First-principles data

The recoil ejection of SiF from the surface of fluorine-modified silicon (100) (starting surface: clean, p(2×2) asymmetric dimers, amount added: 3.4 atoms/nm²) (single trajectory, recoil energy 8.549 eV, whole SiF group kicked along the outward surface normal, 3 Si–Si bonds to the surface, group's Si atom 1.52 Å below the topmost atom, 1.18 nm² cell, 0 K) was studied in r²SCAN molecular dynamics, where its net potential-energy increase ΔE<sub>p</sub> after 8.97 fs equals 0.99 eV, its net potential-energy increase ΔE<sub>p</sub> after 18.73 fs equals 2.94 eV, its net potential-energy increase ΔE<sub>p</sub> after 30.37 fs equals 4.66 eV, its net potential-energy increase ΔE<sub>p</sub> after 45.29 fs equals 5.23 eV, its net potential-energy increase ΔE<sub>p</sub> after 64.11 fs equals 5.56 eV and its net potential-energy increase ΔE<sub>p</sub> after 82.23 fs equals 6.14 eV.

One impact of a neutral 8 eV He atom on clean (100)-oriented tungsten surface (normal impact, in-plane distance from the aim point 0.46 Å for outermost-layer W and 1.80 Å for W at depth 1.5 Å, sample at 0 K, depths referenced to the topmost host atom, negative outward) was studied in r²SCAN molecular dynamics (remark: one trajectory, not a mean), where its net potential-energy increase ΔE<sub>p</sub> after 0.7 fs equals 0.02 eV, its net potential-energy increase ΔE<sub>p</sub> after 4 fs equals 0.09 eV, its net potential-energy increase ΔE<sub>p</sub> after 7.3 fs equals 0.24 eV, its net potential-energy increase ΔE<sub>p</sub> after 10.7 fs equals 1.43 eV, its net potential-energy increase ΔE<sub>p</sub> after 13.7 fs equals 7.15 eV and its net potential-energy increase ΔE<sub>p</sub> after 16.4 fs equals 2.78 eV.

The recoil ejection of HfF from the surface of initially bare monoclinic HfO2(-111), then modified (O replaced by 2 F: 5.3 per nm²) (kick along the outward normal to the group HfF as a whole, which has 3 Hf-O and 4 Hf-F bonds to the surface and whose Hf lies 1.86 Å below the highest atom, 1.31 nm² cell at 0 K, one trajectory after a recoil of 20.54 eV) was studied in r²SCAN molecular dynamics (remark: may be off, as the trajectory didn't conserve energy well), where its net potential-energy increase ΔE<sub>p</sub> after 113.55 fs equals 10.37 eV, its net potential-energy increase ΔE<sub>p</sub> after 142.77 fs equals 11.30 eV, its net potential-energy increase ΔE<sub>p</sub> after 171.8 fs equals 12.03 eV, its net potential-energy increase ΔE<sub>p</sub> after 198.38 fs equals 12.35 eV and its net potential-energy increase ΔE<sub>p</sub> after 234.59 fs equals 13.34 eV.

Within r²SCAN molecular dynamics, one impact of a neutral 6.8 eV Xe atom on clean (111)-oriented platinum surface (incident axis tilted 45° from the surface normal, two top-layer Pt atoms 0.70 and 1.57 Å off axis, slab T = 0 K, depth from the top host atom (+ below, − above)) (remark: one trajectory, not a mean) is found to have a net potential-energy increase ΔE<sub>p</sub> after 359.6 fs of 1.16 eV.